pair of neutral P and Sc atoms in vacuum, energetically lowest electronic state obtained
functional: scalar-relativistic r²SCAN
HOMO energy at 0.15 Å: -5.29 eV
HOMO energy at 0.2 Å: -4.80 eV
HOMO energy at 0.25 Å: -3.72 eV
HOMO energy at 0.3 Å: -3.49 eV
HOMO energy at 0.35 Å: -2.52 eV
HOMO energy at 0.4 Å: -2.76 eV